the aqueous cleavage of the Zr-O bond of Zr(OH)2F-OZr(OH)3 (a cluster model of ZrO2) by HCl, 3 further explicit waters, etchant at 1 mol/L, its parts already together, a path on which the metal first binds the new group by r²SCAN-D4/SMD//B3LYP-D4 (remark: this method missed its lab check; the change with temperature is unreliable; the metal has fewer neighbors than in many solids, so may react far more easily than its film; the metal may hold too few waters; ωB97M-V's barriers on metals are below measured ones; forms with a further bridge, which can be much lower, were left out) => log10 of the per-bond transition state theory rate in s⁻¹ at 80 °C with 1 M preformed etchant complex 4.9
aqueous cleavage of the Si-Si bond of Si(OH)3-SiH2PH2 (a cluster model of phosphorus-doped silicon) by HF, plus 3 explicit H2O, etchant conc. 1 M, proceeding associatively by r²SCAN-D4/SMD//B3LYP-D4 (remark: this method missed its lab check; the change with temperature is unreliable) => common logarithm of the transition-state theory (TST) rate per bond per second in 1 molar etchant at 80 °C 0.8
Ge–Ge oxidation by H2O2(aq) in the GeH(GeH3)2-GeH3 cluster model of Ge, 3 extra explicit waters, c(etchant) = 1 mol/L, oxidation in one step by ωB97M-V/SMD//B3LYP-D4 (remark: this method missed its lab check; ωB97M-V's barriers for Ge and SiGe are far above those from measured etch rates) => common logarithm of the transition-state theory (TST) rate per bond per second in 1 molar etchant at 25 °C -17.9, common logarithm of the per-bond second-order rate constant k2 in L mol⁻¹ s⁻¹ (Eyring theory, 25 °C, infinite dilution) -17.9
aqueous cleavage of the Si-N bond of SiH3-NHSiH3 (a cluster model of hydrogen-rich nitride or polysilazane) by F⁻, plus 3 explicit H2O, etchant conc. 1 M, proceeding associatively by LC-ωPBE-D3(BJ)/SMD//B3LYP-D4 (remark: this method missed its lab check; the change with temperature is unreliable; rough, as its top isn't a saddle; ωB97M-V's Si-N barriers are far below those from measured etch rates) => common logarithm of the transition-state theory (TST) rate per bond per second in 1 molar etchant at 80 °C -1.2
aqueous cleavage of the Zn-O bond of Zn(OH)(H2O)2-OZn(OH)(H2O)2 (a cluster model of an oxide of In, Ga, Zn or Sn, such as IGZO or ITO) by Cl⁻, 1 M etchant, 3 more waters treated explicitly, bond from the metal to the incoming group forms first by r²SCAN-D4/SMD//B3LYP-D4 (remark: this method missed its lab check; the change with temperature is unreliable; the metal has fewer neighbors than in many solids, so may react far more easily than its film; the metal may hold too few waters; ωB97M-V's barriers on metals are below measured ones; forms with a further bridge, which can be much lower, were left out) => common logarithm of the transition-state theory (TST) rate per bond per second in 1 molar etchant at 80 °C 6.6
rupture of the Zr–N bond of Zr(OH)3-NHZr(OH)3 (a molecular model of the oxidised surface of zirconium nitride) by the OH⁻ anion in water, extra explicit H2O: 3, etchant: 1 mol/L, reaction type: hydrolysis by ωB97M-V/C-PCM//B3LYP-D4 (remark: this method missed its lab check; the change with temperature is unreliable; the metal has fewer neighbors than in many solids, so may react far more easily than its film; the metal may hold too few waters; ωB97M-V's barriers on metals are below measured ones; forms with a further bridge, which can be much lower, were left out) => common logarithm of the transition-state theory (TST) rate per bond per second in 1 molar etchant at 80 °C 2.8
neutral Si–N hydrolysis of SiF3-N(SiH3)2 (Si3N4 cluster model) in water, microsolvated by 4 additional waters, in pure water, associative channel by ωB97M-V/C-PCM//B3LYP-D4 (remark: this method missed its lab check; the change with temperature is unreliable; ωB97M-V's Si-N barriers are far below those from measured etch rates) => log10 of the per-bond transition state theory rate in s⁻¹ at 80 °C in pure H2O 4.9, log10 of the per-bond transition state theory rate in s⁻¹ at 160 °C in pure H2O 4.4
Si(CH3)(OH)2–OSiH3 + H3O⁺(aq) (Si–O acid hydrolysis, low-k OSG cluster model), plus 6 explicit H2O, etchant conc. 1 M, proceeding associatively by PBE0-D3(BJ)/SMD//B3LYP-D4 (remark: this method missed its lab check; the change with temperature is unreliable; probably too high, as the hydronium must stay beside the bond) => common logarithm of the transition-state theory (TST) rate per bond per second in 1 molar etchant at 80 °C -0.3, common logarithm of the transition-state theory (TST) rate per bond per second in 1 molar etchant at 160 °C 0.5
Ge-H cleavage, GeH2(SiH3)-H cluster for SiGe, F⁻ with NH4⁺, aqueous, direct mechanism with no adduct intermediate, 3 additional explicit waters, preformed etchant complex at 1 mol/L by DLPNO-CCSD(T)/CBS//B3LYP-D4 plus ωB97M-V/SMD solvation (remark: this method missed its lab check; the change with temperature is unreliable; ωB97M-V's barriers for Ge and SiGe are far above those from measured etch rates) => log10 of the per-bond transition state theory rate in s⁻¹ at 80 °C with 1 M preformed etchant complex -11.5
Si(OH)3-OH(aq) hydrolysis via Si–O scission, microsolvated with 1 extra H2O, in neat H2O, associative (via adduct) by DLPNO-CCSD(T)/CBS//B3LYP-D4 plus ωB97M-V/SMD solvation (remark: this method missed its lab check; the change with temperature is unreliable) => log10 of the per-bond transition state theory rate in s⁻¹ at 80 °C in pure H2O -5.5, log10 of the per-bond transition state theory rate in s⁻¹ at 160 °C in pure H2O -3.6
hydrolytic Nb–N bond scission by H2O in aqueous solution (oxidised niobium nitride surface modelled as a NbO(OH)2-NHNbO(OH)2 cluster), 3 extra explicit H2O, pure water, hydrolysis reaction by ωB97M-V/C-PCM//B3LYP-D4 (remark: this method missed its lab check; the change with temperature is unreliable; the metal has fewer neighbors than in many solids, so may react far more easily than its film; the metal may hold too few waters; ωB97M-V's barriers on metals are below measured ones; forms with a further bridge, which can be much lower, were left out) => log10 of the per-bond transition state theory rate in s⁻¹ at 80 °C in pure H2O 8.3, log10 of the per-bond transition state theory rate in s⁻¹ at 160 °C in pure H2O 9.3
NH3-assisted hydrolysis of the Si–N bond in the silicon oxynitride cluster model Si(OSiH3)3-NHSiH3 in aqueous solution, plus 3 explicit H2O, etchant conc. 1 M, proceeding associatively by ωB97M-V/C-PCM//B3LYP-D4 (remark: this method missed its lab check; the change with temperature is unreliable; ωB97M-V's Si-N barriers are far below those from measured etch rates) => common logarithm of the transition-state theory (TST) rate per bond per second in 1 molar etchant at 80 °C 1.0
the aqueous cleavage of the Si-Ge bond of Si(GeH3)2(OH)-GeH3 (a cluster model of SiGe) by HF with H3O⁺, 3 further explicit waters, etchant at 1 mol/L, its parts already together, associative path by ωB97M-V/C-PCM//B3LYP-D4 (remark: this method missed its lab check; the change with temperature is unreliable; ωB97M-V's barriers for Ge and SiGe are far above those from measured etch rates) => log10 of the per-bond transition state theory rate in s⁻¹ at 80 °C with 1 M preformed etchant complex -7.7
aqueous reaction of water with the InAs model cluster In(OH)2(H2O)-AsH2 that breaks the In–As bond, 4 extra explicit H2O, pure water, hydrolysis reaction by ωB97M-V/C-PCM//B3LYP-D4 (remark: this method missed its lab check; the change with temperature is unreliable; the metal has fewer neighbors than in many solids, so may react far more easily than its film; the metal may hold too few waters; ωB97M-V's barriers on metals are below measured ones) => log10 of the per-bond transition state theory rate in s⁻¹ at 80 °C in pure H2O -4.9, log10 of the per-bond transition state theory rate in s⁻¹ at 160 °C in pure H2O -2.6
the aqueous cleavage of the Si-Ge bond of SiH(GeH3)(OH)-GeH3 (a cluster model of SiGe) by water (helped by NH3), 3 further explicit waters, etchant at 1 mol/L, associative path by LC-ωPBE-D3(BJ)/SMD//B3LYP-D4 (remark: this method missed its lab check; the change with temperature is unreliable; ωB97M-V's barriers for Ge and SiGe are far above those from measured etch rates) => common logarithm of the transition-state theory (TST) rate per bond per second in 1 molar etchant at 80 °C 3.2
Si–N bond cleavage by aqueous HF2⁻ in the silicon nitride cluster model Si(NH2)3-NH2, plus 4 explicit H2O, etchant conc. 1 M, proceeding associatively by LC-ωPBE-D3(BJ)/SMD//B3LYP-D4 (remark: this method missed its lab check; the change with temperature is unreliable; ωB97M-V's Si-N barriers are far below those from measured etch rates) => common logarithm of the transition-state theory (TST) rate per bond per second in 1 molar etchant at 80 °C 6.9
reaction of SiF3-SiH3 with H2O2/NH3 in water (Si-Si bond oxidation, silicon cluster model), 3 more explicit waters, c(etchant) = 1 mol/L, etchant preassembled, oxidation in multiple steps by DLPNO-CCSD(T)/CBS//B3LYP-D4 plus ωB97M-V/SMD solvation (remark: this method missed its lab check; the change with temperature is unreliable; a deeper minimum may come first, from which it would be higher) => log10 of the per-bond transition state theory rate in s⁻¹ at 80 °C with 1 M preformed etchant complex 5.3
cleavage of the Ge–Ge bond in Ge(OH)F2-GeH3 (Ge cluster model) by F⁻ in aqueous solution, plus 3 explicit H2O, etchant conc. 1 M, proceeding associatively by r²SCAN-D4/SMD//B3LYP-D4 (remark: this method missed its lab check; the change with temperature is unreliable; B3LYP-D4 and ωB97M-V disagree, so the saddle may be misplaced; ωB97M-V's barriers for Ge and SiGe are far above those from measured etch rates) => common logarithm of the transition-state theory (TST) rate per bond per second in 1 molar etchant at 80 °C -7.5
reaction in which H2O2 oxidizes the Si-Si bond of the silicon model cluster Si(SiH3)F2-SiH3 in water, stepwise oxidative pathway, 1 M etchant, 4 added explicit waters by LC-ωPBE-D3(BJ)/SMD//B3LYP-D4 (remark: this method missed its lab check; the change with temperature is unreliable) => common logarithm of the transition-state theory (TST) rate per bond per second in 1 molar etchant at 80 °C 0.4
Al–P oxidation by Br2(aq) in AlP modeled as the Al(OH)2(H2O)-PH2 cluster, stepwise oxidative pathway, 1 M etchant, 3 added explicit waters by ωB97M-V/C-PCM//B3LYP-D4 (remark: this method missed its lab check; the change with temperature is unreliable; rough, as its top isn't a saddle; the metal has fewer neighbors than in many solids, so may react far more easily than its film; the metal may hold too few waters; ωB97M-V's barriers on metals are below measured ones) => common logarithm of the transition-state theory (TST) rate per bond per second in 1 molar etchant at 80 °C 11.9
H3PO4(aq) cleavage of the Si-O linkage in SiF3-OAl(OH)3⁻, a cluster representing Al silicate, plus 3 explicit H2O, etchant conc. 1 M, proceeding associatively by LC-ωPBE-D3(BJ)/SMD//B3LYP-D4 (remark: this method missed its lab check; the change with temperature is unreliable; the metal has fewer neighbors than in many solids, so may react far more easily than its film; the metal may hold too few waters; forms with a further bridge, which can be much lower, were left out) => common logarithm of the transition-state theory (TST) rate per bond per second in 1 molar etchant at 80 °C 6.8, common logarithm of the transition-state theory (TST) rate per bond per second in 1 molar etchant at 160 °C 5.6
reaction in which H2O2 oxidizes the Si-Si bond of the silicon model cluster Si(SiH3)(OH)2-SiH3 in water, etchant 1 mol dm⁻³, 1 additional explicit solvent water, stepwise oxidation by ωB97M-V/C-PCM//B3LYP-D4 (remark: this method missed its lab check; the change with temperature is unreliable) => common logarithm of the transition-state theory (TST) rate per bond per second in 1 molar etchant at 80 °C -5.0
aqueous-phase scission of the germanium–silicon bond in Ge(SiH3)(OH)F-SiH3 (a molecular model for SiGe) by the HF2⁻ ion, plus 3 explicit H2O, etchant conc. 1 M, proceeding associatively by r²SCAN-D4/SMD//B3LYP-D4 (remark: this method missed its lab check; the change with temperature is unreliable; ωB97M-V's barriers for Ge and SiGe are far above those from measured etch rates) => common logarithm of the transition-state theory (TST) rate per bond per second in 1 molar etchant at 80 °C -7.8
cleavage of the Sn–O bond of the tin silicate cluster model SnF3-OSi(OH)3 by HF2⁻ in water, 1 M etchant, 3 more waters treated explicitly, bond from the metal to the incoming group forms first by LC-ωPBE-D3(BJ)/SMD//B3LYP-D4 (remark: this method missed its lab check; the change with temperature is unreliable; the metal has fewer neighbors than in many solids, so may react far more easily than its film; the metal may hold too few waters; ωB97M-V's barriers on metals are below measured ones; forms with a further bridge, which can be much lower, were left out) => common logarithm of the transition-state theory (TST) rate per bond per second in 1 molar etchant at 80 °C 4.2